Computed values

a free-standing (111) film of 5 cation layers cut from monoclinic (P21/c) ZrO2, with 2 × (O replaced by NH) on each face per 49 Å² cell; one-shot HSE06 on r2SCAN+rVV10 orbitals and geometries (remark: this method missed its lab check; sensitive to the arrangement of H; the k-mesh can miss a band edge); ionisation energy (from the bulk band edge, mean of both faces): 7.02 eV
dissociation of adsorbed Ru(cyclo[C(CHCH₃)CHCHCHCHCH])(CH₂CHCHCH₂) into Ru(CH₂CHCHCH₂)* and cyclo[C(CHCH₃)CHCHCHCHCH]* on Ru(101̄1); rev-vdW-DF2 (remark: this method missed its lab check; a bond is so stretched that an adsorbate may be little more than its pieces; no saddle, and the path may rise further); energy of the proposed path's top above the adsorbed reactant: 0.14 eV
hcp Ru(0001) / B32 LiAl(110) junction, layers listed bottom to top, 14:3 commensurate supercell, up to 2.2% strain, close-packed directions misaligned by 4° between successive crystals; r2SCAN + Landauer transport (remark: this method missed its lab check on sharp joins of pure metals; an idealized interface; sensitive to the cell, as the crystal has few channels; a lower structure may exist); specific resistance: 15.8 fΩ m²; mean electron reflection probability (incident from the lower Ru): 97.0 %; mean electron reflection probability (incident from the upper LiAl): 65.2 %; Landauer conductance per area: 0.05121 ×10¹⁵ S/m²
In,Nb-codoped polar orthorhombic ZrO₂ (Pca2₁) with 12.5% In and 12.5% Nb on the cation sites, zero stress, one Zr₂₄In₄Nb₄O₆₄ special quasirandom structure (SQS); r2SCAN meta-GGA (remark: not checked against measurements); mean optical permittivity: 5.14
gaseous SbO2Cl, name: chlorodioxoantimony; ωB97X-D3(BJ); Sb-O distance (center to ligand): 1.783 Å; Sb-Cl distance: 2.285 Å; Cl-Sb-O angle: 111 degrees; O-Sb-O angle: 138 degrees
α-Al2O3 in R-3c, Si on Al's site next to interstitial H, in its lowest form at each charge; HSE06 hybrid DFT (remark: not checked against measurements); change in formation energy at a hydrostatic volume change of -1.5% (charge 0): 151 meV; change in formation energy at a hydrostatic volume change of +1.5% (charge 0): -158 meV; change in formation energy at -2% biaxial strain in the (001) plane (charge 0): 607 meV; change in formation energy at +2% biaxial strain in the (001) plane (charge 0): -576 meV; change in formation energy at -1% strain under uniaxial stress along [100] in the most favourable orientation (charge 0): 39 meV; change in formation energy at +1% strain under uniaxial stress along [100] in the most favourable orientation (charge 0): -211 meV
SiH₃N(CH₃)₂ adsorbed on the Mo (110) facet; optB88-vdW//rev-vdW-DF2 (remark: the same calculation in rev-vdW-DF2 missed its lab check on binding energies; some starts fell apart, so it may be short-lived); harmonic free energy of adsorption at 10 Pa (200 °C): -1.45 eV; harmonic free energy of adsorption at 10 Pa (300 °C): -1.15 eV; harmonic free energy of adsorption at 10 Pa (400 °C): -0.85 eV
orthorhombic titanium chloride (Ti₇Cl₁₆) in No. 58; optB88-vdW//rev-vdW-DF2 (remark: not checked against measurements; open d shells are described poorly without a U); harmonic free energy of formation at 200 °C (from solid Ti and Cl2 gas at 1 bar): -1.526 eV/atom; harmonic free energy of formation at 300 °C (from solid Ti and Cl2 gas at 1 bar): -1.469 eV/atom; harmonic free energy of formation at 400 °C (from solid Ti and Cl2 gas at 1 bar): -1.412 eV/atom